Task: estimate the r2SCAN on r2SCAN+rVV10 geometries result for an isolated slab with 6 metal-atom layers built from bulk ferroelectric Pca21 ZrO2 in the (010) orientation (polar axis along c, 2 × 1 lateral supercell, bare slab, 1 Ge_Zr substitutionals per 54 Å² cell, dopants in the second cation layer) (remark: the same calculation in r2SCAN+rVV10 missed its lab check).
Answer: E_seg of Ge from mid-film, negative = favorable -0.323 eV per Ge